InGeS3 in P-31m by vdW-DF3-opt2 -> hole mass (harmonic mean over directions) 1.004 m_e
zinc blende MgSe, [001], [110] shear strain component = +1.12% by GLLB-SC -> hole mass (harmonic mean over directions) 0.631 m_e
beryllium cadmium zinc selenide Be2CdZn2Se5 in I-4m2 by DFT-r2SCAN -> hole mass (harmonic mean over directions) 0.383 m_e
Ag4CuBr5 in R3m by DFT-PBEsol -> hole mass (harmonic mean over directions) 0.675 m_e
barium strontium lead telluride Ba2SrPbTe4 in P2/m by DFT-r2SCAN -> hole mass (harmonic mean over directions) 0.637 m_e, shear modulus (Hill average) 19.65 GPa, Young's modulus (Hill average) 49.47 GPa, Poisson's ratio (Hill average) 0.259, longitudinal speed of sound in a polycrystal 3.287 km/s
CdGeO3 in R-3c by TASK -> hole mass (harmonic mean over directions) 1.851 m_e, median energy of the optical transitions 11.25 eV
C2H6Hg in P21/c, [001], [010] shear strain component = +1.12% by vdW-DF2 (remark: doubtful) -> hole mass (harmonic mean over directions) 2.228 m_e
CdAg2SiS4 in I-42m by DFT-r2SCAN -> hole mass (harmonic mean over directions) 0.977 m_e, shear modulus (Hill average) 16.73 GPa, Young's modulus (Hill average) 46.17 GPa, elastic constant C11 79.42 GPa, elastic constant C12 58.00 GPa
Ag2Ba2O2Se in Immm by OFR2 (remark: doubtful) -> hole mass (harmonic mean over directions) 0.449 m_e
LaYSi2O7 in C2/m, C2 order with 67% unlike pairs by MGGAC (remark: doubtful) -> hole mass (harmonic mean over directions) 2.608 m_e
KLiZn3O4 in Cm, +1.5% biaxial strain in the (001) plane by DFT-r2SCAN -> hole mass (harmonic mean over directions) 1.052 m_e, energy relative to the unstrained cell 2.115 meV/atom, mean in-plane stress, positive in tension 1.928 GPa
C6H2Br2N2O in P212121, at 1 GPa by SOGGA11 (remark: doubtful) -> hole mass (harmonic mean over directions) 6.858 m_e
Zn3MnTe2Se2 in Cmm2 by DFT (LDA) (remark: not the ground state) -> hole mass (harmonic mean over directions) 0.268 m_e, largest spin moment on one atom 4.350 μB
PbI2, sheet, -1% biaxial strain in its plane by WC -> hole mass (harmonic mean over directions) 1.077 m_e, energy relative to the unstrained cell 0.723 meV/atom, mean in-plane stress, positive in tension -0.195 N/m
AlGeTaO6 in P42nm by TM -> hole mass (harmonic mean over directions) 1.631 m_e
GaBN2 in P-4m2, ε = +2% along [110], all other strain components zero by DFT (LDA) (remark: doubtful: the result may have an error that comes from the set-up or the analysis) -> hole mass (harmonic mean over directions) 0.557 m_e
Cr2SrKRbO8 in R3m, +1.5% equibiaxial strain in (0001) by DFT-HSE06 (remark: doubtful) -> hole mass (harmonic mean over directions) 3.097 m_e
CSe2 in P42/mnm by r2SCAN-L (remark: doubtful) -> hole mass (harmonic mean over directions) 1.063 m_e
Hg2SO4 in P2/c by rev-vdW-DF2 -> hole mass (harmonic mean over directions) 0.498 m_e
C8H8BrNS2 in P21 by rVV10 (remark: doubtful) -> hole mass (harmonic mean over directions) 5.749 m_e
HfP2O6F2 in P-3m1 by rev-vdW-DF2 (remark: doubtful) -> hole mass (harmonic mean over directions) 2.194 m_e
cesium barium fluoride Cs2BaF4 in I4/mmm by DFT-PBEsol (remark: doubtful) -> hole mass (harmonic mean over directions) 3.457 m_e
cesium lanthanum tin oxide CsLaSn2O6 in P4/mmm, ε = -1.5% along [001], all other strain components zero by DFT-PBEsol (remark: doubtful) -> hole mass (harmonic mean over directions) 1.956 m_e
yttrium indium sulfide Y3InS6 in Cmc21, -2.25% [100] uniaxial strain by DFT (LDA) -> hole mass (harmonic mean over directions) 0.581 m_e
Mg3SSe2 in P3m1 by AM05 -> hole mass (harmonic mean over directions) 0.745 m_e
LiBrI6 in R-3m by DFT-HSE06 (remark: doubtful) -> hole mass (harmonic mean over directions) 1.600 m_e
Li2CdSTe in P3m1, +1.5% biaxial strain in the (0001) plane by DFT-r2SCAN -> hole mass (harmonic mean over directions) 0.402 m_e, energy relative to the unstrained cell 2.254 meV/atom, mean in-plane stress, positive in tension 1.062 GPa
magnesium titanium oxide MgTiO3 in Cmcm by DFT-PBEsol -> hole mass (harmonic mean over directions) 0.755 m_e, shear modulus (Hill average) 70.85 GPa, Young's modulus (Hill average) 187.9 GPa, Poisson's ratio (Hill average) 0.326, longitudinal speed of sound in a polycrystal 8.125 km/s [observed: MgTiO3 (ilmenite structure, R-3): longitudinal speed of sound 8.38 km/s (polycrystal)]
Sn2Cs4Cl4IBr3 in Amm2 by AM05+SOC -> hole mass (harmonic mean over directions) 0.237 m_e
lutetium iridium oxide Lu3IrO6 in R-3 by MS1 (remark: doubtful) -> hole mass (harmonic mean over directions) 2.396 m_e
yttrium scandium oxide YSc3O6 in R-3 by DFT-PBEsol (remark: doubtful) -> hole mass (harmonic mean over directions) 1.327 m_e
ordered ZnS0.5Se0.5 in Cm, +1% [100] uniaxial strain by MS2 -> hole mass (harmonic mean over directions) 0.407 m_e